At the r2SCAN+rVV10 level, MnInGaS₄ [R3m, #160] shows a maximum spin moment within an atomic sphere of 3.94 μB. According to r²SCAN, YCoZn4 [Pmma] has a maximum spin moment within an atomic sphere of 0.89 μB. According to r2SCAN+U, Cs2Cu2NiF6 [C2/m] has a maximum spin moment within an atomic sphere of 1.74 μB. According to r2SCAN+U, Ba₃FeTa₂O₉ [C2/m, #12] has a maximum spin moment within an atomic sphere of 3.51 μB.